Calculations on AuPt₂Y₂Ca in #107 with revTPSS (remark: doubtful: it includes the strain energy of another functional's geometry) yield an energy of mixing from CaY2Au3 and CaY2Pt3 in the P4/mmm structure of 6.003 meV/atom.